Calculated properties

amorphous La75Mg25 oxynitride with 13% N by r²SCAN with HSE06's shift (remark: a learned potential made the glass) -> computed Tauc gap 3.19 eV, refractive index at 633 nm 2.146